First-principles data

| formula | symmetry | case | functional | EA [eV] | experimental value |
|---|---|---|---|---|---|
| Ge2SbAuTe5 | P3m1, #156 | (11-20) face, d_slab = 4.2 Å | DFT (LDA) | 4.25 | - |
| Bi2O2Se | I4/mmm | (101) surface, 11.1 Å film | DFT-PBEsol | 3.28 | - |
| RbScO2 | P63/mmc | (11-20) surface, 4.9 Å film | DFT-PBE | 1.21 | - |
| α-molybdenum(VI) oxide | - | atomically thin sheet, 2-layer-thick film | DFT-r2SCAN | 6.87 | MoO3 (Pnma): electron affinity 6.4 eV |